clean Si0.5Ge0.5(100)-p(2×2) with buckled dimers, surface Si atom (bonded to 3 Ge, and to N of the adsorbate; 0.3 Å below the adsorbate-free surface's top heavy atom) beside intact adsorbed SiMe3(NHSiMe3), coverage 0.82 per nm² by r²SCAN ΔSCF on r²SCAN+rVV10 geometries (remark: its lab check passed, but had no case like this; one random arrangement of the alloy) → Si 2p3/2 binding energy (referenced to the vacuum level of the adsorbate-free surface, calibrated to one measured line) 105.01 eV, silicon 2p3/2 core-electron binding energy shift (ΔCEBE) from the same level in the substrate 0.80 eV, Si 2p3/2 core-level shift excluding final-state screening, relative to the same line of the substrate 0.77 eV, Si 2p3/2 core-level shift from the substrate line (final-state part only) 0.03 eV
bare (0001) β-Si3N4, surface Si atom (bonded to 3 N, and to Co of the adsorbate; 0.2 Å below the adsorbate-free surface's top heavy atom) beside intact adsorbed CoCp(CO)2, coverage 0.67 per nm² by r²SCAN ΔSCF on r²SCAN+rVV10 geometries (remark: its lab check passed, but had no case like this; the surface is metastable, as it has a lower form) → Si 2p3/2 binding energy (referenced to the vacuum level of the adsorbate-free surface, calibrated to one measured line) 106.68 eV, silicon 2p3/2 core-electron binding energy shift (ΔCEBE) from the same level in the substrate -0.13 eV, Si 2p3/2 core-level shift excluding final-state screening, relative to the same line of the substrate 0.28 eV, Si 2p3/2 core-level shift from the substrate line (final-state part only) -0.41 eV
monoclinic HfO2 with a fluorinated (001) face carrying bridging fluorine at an areal density of 7.6 nm⁻², Si atom (bonded to 3 C and Cl) of intact adsorbed SiMe3Cl, coverage 0.95 per nm² by HSE06 ΔSCF on r²SCAN+rVV10 geometries (remark: its lab check passed, but had no case like this; one of several forms of this termination; the surface is metastable, as it has a lower form; at best metastable, as a reacted form is lower) → Si 2p3/2 binding energy (referenced to the vacuum level of the adsorbate-free surface, calibrated to one measured line) 107.22 eV